BaZrGeO5 [C2/c], (110) surface, ending in O over Ba, from the bulk band edges by r²SCAN → electron affinity (EA) 3.10 eV